Computed values

Crystal	Symmetry	Functional	Remark	Magnetization M [μB/atom]
CaPaF6	Fm-3m, No. 225	r2SCAN	the magnetic order is undecided	0.12
VRh4Zn4Ga	Amm2	r2SCAN	the magnetic order is undecided	0.04
Ni3GaSi5	Imm2, No. 44	PBEsol	-	0.00
Bi7CuNi3AsO24	Cmme, No. 67	r2SCAN+U	the magnetic order is undecided	0.04